crystal; case; functional; remark; result
the reaction Ru(EtCp)(dmpd)* → Ru(cyclo[C(CHCH3)CHCHCHCH])(dmpd)* + H* on Ru(0001) precovered with 7.5 CO per nm²; 1.59 nm² cell, dmpd: 2,4-dimethylpentadienyl; harmonic transition-state theory on RPBE//rev-vdW-DF2; "may be too fast, as any rise to the separated fragments isn't counted; the reactant is unbound in this method, so this means little"; "log10(k1/s⁻¹), forward step, T = 200 °C 9.2; log10(k1/s⁻¹), forward step, T = 300 °C 10.0; log10(k1/s⁻¹), forward step, T = 400 °C 10.5"
amorphous SiO2 with 4.1 OH per nm²; band of the antisymmetric Si-O stretch of O bonded to two Si (one mode per cell) at the reacting site after the step O-H* + SiH3(NiPr2) → O-SiH3* + HNiPr2, 1.5 nm² cell; r2SCAN+rVV10; "such values missed their lab check in r2SCAN+rVV10; one small patch, and a learned potential made the glass; the product may have lower forms"; "ω_harm 1121 cm^-1; ν̃_harm with H replaced by ²H 1112 cm^-1"
hafnon (HfSiO4); Ag_Hf; DFT (r2SCAN); this charge state isn't settled; "d_min(Ag–O), q = +1 2.03 Å; displacement of Ag from the lattice site in charge state +1 0.31 Å; d_min(Ag–O), q = 0 2.04 Å; displacement of Ag from the lattice site in charge state 0 0.29 Å; d_min(Ag–O), q = -1 2.13 Å; displacement of Ag from the lattice site in charge state -1 0.28 Å"
pristine Ta(110); "O atom (in C5H12AlO; bonded to C and Al, and to 2 Ta of the surface) of reacted AlMe2(OiPr) (split into C5H12AlO (on Ta) and H (on Ta)), surface concentration Γ = 0.81 nm⁻²"; r2SCAN+rVV10; other products may be lower; "internuclear distance of the oxygen-carbon bond 1.48 Å; internuclear distance of the oxygen-aluminum bond 1.90 Å; minimum adsorbate–substrate bond length d(O–Ta) 2.24 Å; largest O(adsorbate)–Ta(surface) bond distance 2.44 Å; height relative to the topmost heavy atom of the surface before adsorption 1.9 Å"
Si–Si bond cleavage in the silicon cluster model SiH3-SiH3 by HF in water; 1 extra explicit H2O, 1 M etchant, direct path, no adduct; LC-ωPBE-D3(BJ)/SMD//B3LYP-D4; "this method missed its lab check; the change with temperature is unreliable; a structure keeps a stray imaginary mode"; log10 of the reaction rate per bond in 1/s from the Eyring equation at 80 °C with 1 M etchant -11.3
4H-SiC (space group P6₃mc) with 1.56% of the C atoms replaced by Bi (7.6×10²⁰ cm⁻³); neutral dopant in a periodic supercell, hexagonal site with 4 Si neighbors, undoped r2SCAN lattice parameters, 3m site symmetry, without SOC; TASK on r2SCAN geometries; "not checked against measurements; another form is close in energy, and other methods may prefer it; one dopant per cell can't show mixed charge states"; number of delocalised electrons contributed per dopant 1
Si32C16O48H32 supercell representing OSG (SiCOH) with one CH2 bridge per three oxygen bridges; reaction Si-C + HBr → Si-Br + H-C of one molecule with one Si-C bond, site selected as typical, Si–C distance 1.85 Å, first shell of 2 O and 2 C for the attacked Si, 2 H and 2 Si for the leaving C, Si–C–neighbor angles 110°, 110°, 111°; transition-state theory on r2SCAN+rVV10; "not checked against measurements; the glass is a bond-switching model; no tunnelling or back reaction"; "log₁₀(k0/s⁻¹) at 25 °C, with the zero-point term absorbed into the prefactor k0 10.9; log₁₀ k (k in s⁻¹, from the reactant complex, 400 °C) -2.9; decadic logarithm of the rate in s⁻¹, normalised per bond, with the dissolved molecules in equilibrium with 1 bar of gas at 400 °C -5.9; log₁₀(k0/s⁻¹) at 400 °C, with the zero-point term absorbed into the prefactor k0 11.4; log₁₀ k (k in s⁻¹, from the reactant complex, 900 °C) 3.3; decadic logarithm of the rate in s⁻¹, normalised per bond, with the dissolved molecules in equilibrium with 1 bar of gas at 900 °C -1.0"
w-Al0.75Sc0.25N with 6.25% Si and 2.08% compensating vacancies on the cation sublattice; (0001) film with εxx = εyy = +1% in the film plane, one Al32Sc12Si3N48 SQS supercell, all dipoles reversed together via the layered hexagonal structure; DFT (LDA); "the same calculation in r2SCAN+rVV10 missed its lab check; real films switch at far lower fields"; "intrinsic Ec from the steepest slope of the path (forward) 19.6 MV/cm; intrinsic coercive field from the maximum slope of the switching path, backward 20.1 MV/cm"